Computed values

GGA-PBEsol run on Au2HgSiSeTe3 (P1, #1) finished: formation energy per atom = -0.01 eV/atom
HSE run on Hg3SSe2 (P3m1, #156), -2% uniaxial deformation along [0001] finished: computed VBM–CBM gap = 0.00 eV